Formula  Case  Theory  Remark  ⁹¹Zr Fermi contact term A_iso [MHz]
monoclinic zirconia  W(Zr), charge +1, spin 1/2, about C1 symmetry, nucleus: Zr with 7 O at 2.05 to 2.27 Å, 3.44 Å from the atom with the most spin  HSE  hardly checked against measurements for such a metal; the isotropic part is numerically unsure by about 3 MHz; the isotropic part lacks core polarization  -16.6